Computed values

Co₂Sr₅F₁₆ in Ccce, no. 68 | r2SCAN+U | electron density of states mass: 20 m_e | effective density of conduction states at 300 K: 2.2e+21 per cm³ | distance to the next conduction band of its spin: 0.00 eV | hole mass: 36 m_e | hole density of states mass: 17 m_e | effective density of valence states at 300 K: 1.8e+21 per cm³
CdCaCs₂Br₆ in P-3m1, no. 164 | r2SCAN+rVV10 | electron density of states mass: 0.50 m_e | effective density of conduction states at 300 K: 9e+18 per cm³ | distance to the next conduction band: 1.61 eV | hole mass: 2.3 m_e | hole density of states mass: 11 m_e | effective density of valence states at 300 K: 9.1e+20 per cm³